First-principles data

1. SnSiO$_4$ (I4$_1$md): PBEsol C$_{33}$ 569.9 GPa, frequency of the highest optical mode at Γ in the computed cell 855.0 cm-1, Poisson's ratio (Voigt–Reuss–Hill average) 0.308, polycrystalline longitudinal sound velocity 7.676 km/s, shear sound speed (polycrystalline) 4.040 km/s, Debye temperature from elastic constants 623.5 K
2. InGa2AlP4 (Aem2): GFN1-xTB (tight binding) volume per atom 22.8 Å³ per atom
3. CeNi$_2$Ge$_2$(100) (I4/mmm), 8.2 Å film: PBEsol magnetization M 0.10 Bohr magnetons per atom
4. PbCdSSe (R3m), (11-20) surface, 6.1 Å film: vdW-DF-cx electron affinity χ 3.03 eV